compound, symmetry, system, theory, remark, surface energy [J/m²]
TiS3, P21/m, (10-2) surface, r²SCAN+rVV10, -, 0.36
HfGe₈Si₃Se₂₄(21̄1) surface, P1, -, r²SCAN+rVV10, -, 0.53
TlFe(CO₃)(SeO₃), R3, (0001) surface plane, r²SCAN+U+rVV10, may be polar, 0.33
NaFe(CO₃)(SeO₃), R3, (011̄8) surface plane, r²SCAN+U, perhaps lowered by a distortion, 0.38
Ti4GeSi7, I212121, (101) surface, r²SCAN, -, 1.92
AcCu₈In₇O₁₆(010) surface, P2/m, -, r²SCAN, -, 0.85
NaTi₂Nb₂N₅(103) surface, C2/m, -, r²SCAN, -, 1.20
Sr₂LaMoO₅N(010) surface, Cmc2₁, -, r²SCAN, -, 0.73
MgRe₂N₄(100) surface, Pbcn, -, r²SCAN, may be polar, 2.52
BiAs₂P₇(001) surface, P2₁/c, -, r²SCAN, -, 0.06
ZnPSe₂S(001) surface, C2/m, -, r²SCAN, -, 0.03
wurtzite beryllium monoxide(101̄0) surface, -, -, r²SCAN+U, -, 1.57
Ca₂ThMoO₄(PO₄)₂(100) surface, I4₁/amd, -, r²SCAN, -, 0.56
Li9Co8Al19, P-31m, "(11-24) surface, no spin", r²SCAN, -, 1.40
La3Ga5SiO14, P3, (10-10) surface, r²SCAN, -, 1.17
SnP₂N₄(201) surface, Cmm2, -, r²SCAN+rVV10, may be polar, 1.63